- TiNbCo4 (F-43m): DFT (PBE) unit-cell edge length a 6.682 Å
- cubic HfO2: DFT (PBEsol) unit-cell edge length a 5.020 Å, mass density 11.05 g cm⁻³, mean NN distance 2.174 Å, mean Hf–neighbor distance (8 nearest neighbors) 2.174 Å; vs experiment: a = 5.08 Å (cubic fluorite), density 10.3 g/cm³ (fluorite, high-temperature phase)
- NbTe4W (Pmn21): PBE+D3(BJ) unit-cell edge length a 3.496 Å, b lattice parameter 6.456 Å, c 13.12 Å, mass density 8.827 g cm⁻³, mean NN distance 2.752 Å, avg. interlayer spacing 6.561 Å
- Ge4Si3Sn (P3m1): DFT (PBE) unit-cell edge length a 4.056 Å, c 13.40 Å